Simulation summary

1. reaction H2O + Zn(OH)(TeH)(H2O)2 → Zn(OH)2(H2O)2 + TeH2 in aqueous solution, 1 M undissociated species in pure water, implicit solvent only: DLPNO-CCSD(T)/CBS//B3LYP-D4 plus ωB97M-V/SMD solvation (remark: checked against only a few measurements) change in Gibbs energy on reaction at 25 °C 69.2 kJ/mol
2. aqueous reaction CH3C(O)OOH + Si(OH)3(Si(OH)3) → CH3COOH + Si(OH)3(OSi(OH)3), 1 M undissociated species in pure water, implicit solvent only: ωB97M-V/C-PCM//B3LYP-D4 (remark: checked against only a few measurements) change in Gibbs energy on reaction at 25 °C -592.9 kJ/mol
3. reaction SiH2(NH2)(SiH3) + H2O → SiH2(OH)(NH2) + SiH4 in aqueous solution, 1 M undissociated species in pure water, implicit solvent only: ωB97M-V/C-PCM//B3LYP-D4 (remark: checked against only a few measurements) change in Gibbs energy on reaction at 25 °C -120.3 kJ/mol
4. reaction of Si(OH)3(Si(GeH3)2(SiH3)) with HF in water to yield SiF(OH)3 and SiH(GeH3)2(SiH3), 1 M undissociated species in pure water, implicit solvent only: LC-ωPBE-D3(BJ)/SMD//B3LYP-D4 (remark: checked against only a few measurements; the continuum hydrates HF too weakly) change in Gibbs energy on reaction at 25 °C -131.7 kJ/mol
5. reaction H2O + Ge(GeH3)3(OGeH3) → GeH4 + Ge(OH)(GeH3)2(OGeH3) in aqueous solution, 1 M undissociated species in pure water, implicit solvent only: r2SCAN-D4/SMD//B3LYP-D4 (remark: checked against only a few measurements) change in Gibbs energy on reaction at 25 °C -11.6 kJ/mol
6. reaction HF + [SiF3(SiH2BH3)]⁻ = SiF4 + [SiH3(BH3)]⁻ (aqueous, as written), 1 M undissociated species in pure water, implicit solvent only: ωB97M-V/SMD//B3LYP-D4 (remark: checked against only a few measurements; the continuum hydrates HF too weakly; continuum solvation is poor at so high a charge) change in Gibbs energy on reaction at 25 °C -105.6 kJ/mol, electronic energy difference ΔEel (products minus reactants) -96.4 kJ/mol
7. reaction of Si(OH)3(SiH(SiH3)2) with H2O in water to yield Si(OH)4 and SiH2(SiH3)2, 1 M undissociated species in pure water, implicit solvent only: ωB97M-V/C-PCM//B3LYP-D4 (remark: checked against only a few measurements) change in Gibbs energy on reaction at 25 °C -124.3 kJ/mol
8. aqueous reaction SiF3(Ge(SiH3)3) + H2O2 → SiF3(OGe(SiH3)3) + H2O, 1 M undissociated species in pure water, implicit solvent only: r2SCAN-D4/SMD//B3LYP-D4 (remark: checked against only a few measurements) change in Gibbs energy on reaction at 25 °C -435.9 kJ/mol